formula, space group, theory, r2SCAN gap with SOC [eV]
trigonal CsVMoO6, P3, r²SCAN + spin-orbit coupling, 3.17
monoclinic C5H7N3S, P21/c, r²SCAN + spin-orbit coupling, 4.07